DFT results

[r2SCAN] Sm3Ni6Ga2 (space group Im-3m): modulus of rigidity = 49.5 GPa, modulus of elasticity in tension = 128 GPa, ν = 0.29, volumetric mass density = 8.81 g/cm^3, bulk modulus B = 103 GPa, elastic anisotropy (universal index) = 0.38
[r2SCAN] Ca1 Cu4 In8 (space group #139): interband imaginary permittivity ε″ at 3 eV = 9.5, interband imaginary permittivity ε″ at 5 eV = 4.1
[r2SCAN+U+rVV10] F16 H4 Mn1 Sb2 (space group #2): Mn 3d electron count per atom (filled states) = 5.1, DOS-weighted average of E − E_VBM over occupied Mn 3d states = -1.45 eV, Sb 5s electron count per atom (filled states) = 0.6, DOS-weighted average of E − E_VBM over occupied Sb 5s states = -9.16 eV, Sb 5p electron count per atom (filled states) = 0.8, DOS-weighted average of E − E_VBM over occupied Sb 5p states = -5.81 eV
[r2SCAN+rVV10] Sc1 Se4 Sn1 Tl2 (space group #10): total DOS at the Fermi energy calculated with SOC = 0.33 per eV per atom
[r2SCAN] Al1 Na1 Se2 (space group #140): electric field gradient Vzz at Na = 0.57 ×10²¹ V/m², asymmetry parameter η of the Na EFG tensor = 0.00, magnitude of the Na quadrupole coupling constant = 1.44 MHz, max. NQR freq. (Na) = 0.719 MHz, electric field gradient Vzz at Al = -0.87 ×10²¹ V/m², asymmetry parameter η of the Al EFG tensor = 0.00
[r2SCAN+rVV10] ordered MgTe0.25Se0.75 (space group #160): hole eff. mass (ab plane) = 0.70 m_e
[r2SCAN] Nb1 Ta6 W5 (space group #71) (remark: metallic, and in good metals electrons carry most of the heat): B/G = 3.74, longitudinal sound velocity = 4.40 km/s, transverse sound velocity = 1.95 km/s, Debye-averaged speed of sound = 2.21 km/s, Debye temperature θD = 255 K, κ_min = 0.70 W/m-K
[r2SCAN+rVV10] Se3 Sm1 Yb1 (space group #63): Re εr at 633 nm wavelength = 7.5, ε2 at 633 nm = 1.6
[r2SCAN] Ti5Si2As (space group I4/mcm): Re εr at 633 nm wavelength = 4.4, ε2 at 633 nm = 17
[r2SCAN] SrPd2PtAs (space group P4/nmm) (remark: metallic, and in good metals electrons carry most of the heat): B/G = 2.67, longitudinal sound velocity = 4.11 km/s, transverse sound velocity = 2.06 km/s, Debye-averaged speed of sound = 2.31 km/s, Debye temperature θD = 255 K, κ_min = 0.63 W/m-K
[r2SCAN+U] HgUBr6 (space group P-1): electron density-of-states effective mass = 11 m_e, Nc at 300 K = 9e+20 per cm³, spacing of the two lowest conduction bands in the spin channel of the CBM = 0.03 eV, hole effective mass = 21 m_e, density-of-states mass md* for holes = 15 m_e, effective valence band density of states (300 K) = 1.4e+21 per cm³
[HSE06] Ag2 Cl3 (space group #15): theoretical Eg = 0.00 eV